GdNi2P2 in I4/mmm, +0.8% uniaxial strain along [100] by DFT (r2SCAN) -> computed band gap 0.0 eV
Li7TaO6 in R3 by hybrid DFT (HSE06) (remark: doubtful) -> mean electron mass 2.40 m_e